First-principles data

| Compound | Symmetry | Case | Method | DOS near E_F (about ±0.4 eV) [states/eV per atom] |
|---|---|---|---|---|
| tetragonal Hf5Cu3 | P4/mmm, No. 123 | neutral hafnium antisite on the copper site (13-fold site), simulation box of 32 atoms | optPBE-vdW | 0.805 |
| orthorhombic Hf2TaZr3GaBi2 | Amm2, No. 38 | - | AM05 | 0.626 |
| tetragonal AuInSn | P42/mmc, No. 131 | magnesium atom occupying a tin lattice site, 1-in-8 replacement | r2SCAN+SOC | 0.335 |
| LaTiGe3 | P63/mmc | Y substituting for La, 1 in 6 | DFT-HSE06 | 0.222 |
| A15 Cr3Ge | - | - | OFR2 | 0.760 |
| tetragonal Ca2Pt4CuGe3 | P-4m2, No. 115 | neutral vacant germanium site (5-fold site), simulation box of 30 atoms | r2SCAN+SOC | 0.455 |
| triclinic La5B2N4O2 | P-1, No. 2 | neutral vacant oxygen site, simulation box of 26 atoms | HSE12s | 0.222 |
| hexagonal YAuSi | P63/mmc, No. 194 | neutral vacant yttrium site, simulation box of 24 atoms | OFR2 | 0.498 |
| tetragonal CrIr8 | I4/mmm, No. 139 | zinc atom occupying an iridium lattice site (next to 1 Cr and 11 Ir), 1-in-24 replacement | vdW-DF2 | 0.925 |
| monoclinic Pd3Ni3Ag2Sn4 | P2/m, No. 10 | neutral vacant palladium site (11-fold site), simulation box of 24 atoms | BEEF-vdW | 0.408 |
| LaPdGeP | P4/nmm | neutral La vacancy, 32-atom cell | DFT-PBEsol | 0.517 |
| hexagonal Sc2TeSe | P-6m2, No. 187 | neutral vacant tellurium site, simulation box of 36 atoms | DFT-r2SCAN | 0.742 |